Within r²SCAN+rVV10, a polar o-phase (Pca21) HfO2 (100) film with 6 layers of metal ions and vacuum on both sides (spontaneous polarization along c, 1×2 cell, bare surfaces, co-doped with 1 La (on Hf) and 1 F (on O) per 51 Å², dopants in the subsurface (second) cation plane) (remark: not checked against measurements) is found to have a site-averaged lanthanum effective coordination number of 7.6, an average nearest-neighbor bond length of La of 2.412 Å, a mean La Bader charge of 2.18 e, a mean F–cation coordination number of 3, an average nearest-neighbor bond length of F of 2.270 Å and a mean F Bader charge of -0.80 e.